Within DFT (r2SCAN), the As<sub>B</sub>–H<sub>i</sub> complex in cubic boron arsenide (charge 0, C3v symmetry, local vibrational mode: the highest of 2, mainly a stretch of As-H) is found to have a mode kinetic energy fraction on the defect H of 0.99 and an angle of the mode eigenvector to a ⟨111⟩ axis at the defect's hydrogen atom of 0 deg.

F diffusion along the Σ11 (332)[1-10] symmetric tilt grain boundary in bcc Mo was studied in RPBE (remark: the same calculation in r2SCAN missed its lab check), where its substitutional F energy relative to the most stable F site there equals 0.71 eV and its energy of interstitial F above the most favourable F configuration there equals 0.00 eV.

Within r²SCAN+rVV10, polar orthorhombic ZrO<sub>2</sub> (space group Pca2_1) with 6.25% of the cations replaced by Y and 6.25% by Nb (+2% biaxial strain relative to the polar phase's (001) plane, lowest-energy orientation for this phase, one Zr<sub>28</sub>Y<sub>2</sub>Nb<sub>2</sub>O<sub>64</sub> SQS cell) is found to have an effective coordination of O atoms of 3.3 and a mean O bond length of 2.146 Å.

A Cl atom (in Cl3Si; bonded to Si, and to Si of the surface) of reacted SiCl4 (split into Cl3Si (on C and Si) and Cl (on Si)) on clean 4H-SiC (11-20) (0.93 nm⁻² coverage) was studied in r²SCAN ΔSCF on r²SCAN+rVV10 geometries (remark: not checked against measurements; other products may be lower), where its Cl 2p3/2 XPS chemical shift referenced to the Cl atom bonded to Si in the free SiCl<sub>4</sub> molecule equals -0.61 eV, its initial-state component of the Cl 2p3/2 binding energy shift with respect to Cl bound to Si in gaseous SiCl<sub>4</sub> equals 1.42 eV and its final-state term of ΔBE(Cl 2p3/2) vs. gas-phase SiCl<sub>4</sub> (reference Cl bonded to Si) equals -2.03 eV.

the HCOOH* → HCO* + OH* elementary step on ruthenium (10-15) with 1.2 1,3-cyclohexadiene molecules per square nanometre (1.69 nm² cell, chd: 1,3-cyclohexadiene) was studied in harmonic transition-state theory on RPBE//rev-vdW-DF2, where its log10(k<sub>f</sub>/s⁻¹) at 200 °C equals 9.4, its log10(k<sub>f</sub>/s⁻¹) at 300 °C equals 10.1, its log10(k<sub>f</sub>/s⁻¹) at 400 °C equals 10.6 and its log10 of the reverse reaction rate per site in s⁻¹ at unit coverages and 300 °C equals 6.9.

Within RPBE on r²SCAN geometries, K diffusion by exchange with a vacancy in hexagonal pentatitanium trisilicide (Ti<sub>5</sub>Si<sub>3</sub>) [P6<sub>3</sub>/mcm] (Ti-site substitutional–vacancy pair, vacancy also on the Ti site) (remark: not checked against measurements) is found to have a vacancy–solute binding energy, positive for attraction of 0.49 eV.

Within LDA on rescaled PBEsol geometries, the step running along the [1-12] direction on the (110) facet of cubic rhodium (Rh) [Fm-3m] (non-reconstructed (11 9 -1) vicinal slab, 1 ML step height, 10.9 Å terrace width) (remark: rough, as it depends on the slab's thickness; such dipoles came out smaller than the few measured ones) is found to have a step dipole per period along the edge (positive values lower the work function) of -0.006 D.

A Ti atom (in C9H21O3Ti; bonded to 3 O, and to 3 O of the surface) of the adsorbed product of the step O-H* + Ti(OiPr)4 → O-Ti(OiPr)3* + iPrOH on hydroxylated (-111) facet of m-HfO<sub>2</sub> bearing 2.3 terminal and 2.3 bridging OH groups plus 2.3 adsorbed H<sub>2</sub>O per nm² (0.76 nm⁻² coverage) was studied in PBEsol ΔSCF on r²SCAN+rVV10 geometries (remark: its lab check passed, but had no case like this; its calibration, in a metal, may not carry over; the product may have lower forms; less sure for a transition metal in a compound), where its E<sub>B</sub>(Ti 2p3/2) (adsorbate-free surface E<sub>vac</sub> = 0, calibrated to one experimental line) equals 461.93 eV.

Within r²SCAN+rVV10, the reaction Ge-S + H2 → Ge-H + H-S of one molecule with one Ge-S bond in amorphous GeS2 (at one 2.26 Å bond picked as typical, with the attacked Ge bonded to 4 S, and the leaving S to 2 Ge at an angle of 83° to the bond, with the molecule beside it, before it reacts) (remark: a learned potential made the glass) is found to have a d(Ge–S) between the attacked and leaving atoms of 2.26 Å, an interatomic distance from the attacked Ge center to the attacking H of the reacting molecule of 6.16 Å, a H–H separation between the attacking and transferring atoms of the molecule of 0.75 Å and a leaving S–transferred H separation of 4.46 Å.

the reaction Al(hfac)(CH3)2* → Al(CH3)2* + hfac* on Al/Cu-terminated η2-CuAl(001) (axes b < c < a) (hfac: hexafluoroacetylacetonate) was studied in RPBE//rev-vdW-DF2 (remark: the path may rise further; a lower path, on which other bonds change too, may exist; only an estimate, as no saddle converged), where its transition-state energy relative to the adsorbed reactant equals 1.15 eV and its E<sub>a</sub>,app (from the gas-phase reactant) equals 0.46 eV.

Within RPBE//rev-vdW-DF2, the reaction Ti(N(CH3)2)2Cl2* → Ti(CH3NCH2)(N(CH3)2)Cl2* + H* on Si-terminated C54-TiSi2(111) precovered with 7.3 CH3 per nm² (A = 1.36 nm²) (remark: the layer has a lower arrangement that the search missed; the surface itself rearranges; counts from the reactant's rearranged layer; may include a further rebuilding of the surface) is found to have an E<sub>a</sub>,app (from the gas-phase reactant) of 2.50 eV.

A C atom (in C5MoO5; bonded to O and Mo) of reacted Mo(CO)6 (split into C5MoO5 (on Cu) and CO (on Cu)) on adsorbate-free Cu(100) (0.99 nm⁻² coverage) was studied in r²SCAN ΔSCF on r²SCAN+rVV10 geometries (remark: not checked against measurements; other products may be lower), where its initial-state part of the C 1s shift (relative to C bonded to O and Mo in gaseous hexacarbonylmolybdenum, after adding the adsorbate-free surface's work function) equals -0.17 eV.

Within DFT (r2SCAN), vacancy-mediated diffusion of substitutional Ti paired with a vacancy on the Rh sublattice along the Σ3 (112)[1-10] symmetric tilt boundary of CsCl-type RhAl (remark: not checked against measurements; a path might leave an antisite behind) is found to have a migration energy along [1-10] of 3.20 eV.

Within HSE06-D3(BJ)//r²SCAN+rVV10, the reaction Ga(C2H5)3(g) + H* → Ga(C2H5)2* + C2H6(g) (exchange with a surface group; the molecule's C atom bonds to the surface group's H atom, and the rest of the molecule stays on the surface) at a surface P atom on H-covered In0.5Ga0.5P(001)-2×2 (one H on each dimer, 1.28 nm² cell) (remark: not checked against measurements; one random arrangement of the alloy) is found to have an activation barrier from the adsorbed state of 0.99 eV, a ΔE<sub>TS</sub> with reactants at infinite separation as reference of -0.51 eV, a backward barrier from the adsorbed products of 1.27 eV and an overall energy barrier including desorption (largest rise from any state to a later one) of 0.99 eV.

N<sub>O</sub> in hexagonal lanthanum oxide (total magnetic moment 0 μB for q = +7 and 1 μB for q = +6, metastable configuration at q = +6) was studied in DFT (r2SCAN) (remark: it has rearranged away from the named sites; one charge is never the lowest (negative U); an unsure charge correction; the host also self-traps holes; such energies were too low in their lab check), where its E<sub>em</sub> for hole capture at q = +6 (vertical, if radiative) equals 1.85 eV and its vertical photoionization energy for hole emission from charge state +7 equals 3.88 eV.

Within r²SCAN on r²SCAN+rVV10 geometries, a surface O atom (bonded to H and Si, and to Cu of the adsorbate; 0.1 Å above the adsorbate-free surface's top heavy atom) beside the adsorbed product of the step O-Cu(hfac)* + HCOOH → O-Cu(O2CH)* + Hhfac (earlier: Cu(hfac)2 binds at O-H and loses hfac as Hhfac) on SiO<sub>2</sub>(101) (α-cristobalite, single SiOH: 4.9 nm⁻²) (0.61 nm⁻² coverage) (remark: the product may have lower forms) is found to have a Bader charge on O in the ground state of -1.48 e and an atoms-in-molecules (AIM) charge on O with the core vacancy present and its charge counted of -0.89 e.